Computed values

compound; space group; case; theory; remark; result
SnTeS4; C2/m; -; HSE06+D3; -; "cell length a 12.43 angstrom; lattice constant b 3.705 angstrom; c 6.445 angstrom; density 4.253 g cm⁻³; mean nearest-neighbor separation 2.579 angstrom; cell angle beta (conventional cell) 99.88 °"
NbPdTe2; P2_1/c, monoclinic; ultrathin sheet, 2 layers; HISS; -; density of states within about 0.2 eV of the Fermi energy 0.198 states/eV per atom
MgMn2F6; R-3, rhombohedral; (10-11) face, 9.2 Å film; SCAN+rVV10; doubtful: it includes the strain energy of another functional's geometry; surface energy per unit area 0.46 J m-2
La2Rh3Zn; R-3m; -; BEEF-vdW; -; density of states within about 0.4 eV of the Fermi energy 0.472 states/eV per atom
Rb3Na6Sb2AsO12; I222, orthorhombic; -; LAK; doubtful: it includes the strain energy of another functional's geometry; energy of mixing ΔE_mix (reference states: RbNa2SbO4 and RbNa2AsO4, both in space group I-42m) 3.167 meV per atom
triclinic CuWO4; P-1; (110) surface, 10.3 Å film; HSE06; not the ground state; highest spin magnetic moment among all atomic sites 0.789 μB
SrFeO2Cl; C2/m; -; r2SCAN; not the ground state; volume 18.1 Å³/atom
Sc3AsTe2; C2/c; -; r2SCAN; -; E_f -1.44 eV/atom
NiTa2O6; P4_2/mnm, tetragonal; Pb_{Ni} defect, 1 in 4; PBEsol; -; "total spin moment per cell 6 μB; highest spin magnetic moment among all atomic sites 1.571 μB"
ScNi2Ge3; I4/mmm; (101) surface, 7.7 Å film; LDA; -; density of states within about 0.2 eV of the Fermi energy 0.653 states/eV per atom
CaPd2Au4; I4/mmm, tetragonal; (101) face, 8.4 Å film; PET-MAD-S 1.6 (machine-learned potential); -; surface energy per unit area 1.12 J m-2
Rb2Ni3S4; Fmmm, orthorhombic; (110) face, 5.0 Å film; HSE06; doubtful: it includes the strain energy of another functional's geometry; surface energy per unit area 0.77 J m-2
Sc3Zn2In; P4/mmm; -; r2SCAN+D3(BJ); -; density of states within about 0.4 eV of the Fermi energy 0.647 states/eV per atom
Hf2TiNbN4; R3m, rhombohedral; (11-20) face, 6.2 Å film; HSE06; -; vacuum work function 3.22 eV
BeZn2Te3; -; (100)-oriented film, about 8 Å thick ({110} on the underlying cubic axes), with Se for the outermost Te; PBEsol+D3; -; electron affinity 3.67 eV
D022 NbAl3; -; (100) face, 9.6 Å film; vdW-DF-cx; -; density of states within about 0.2 eV of the Fermi energy 0.452 states/eV per atom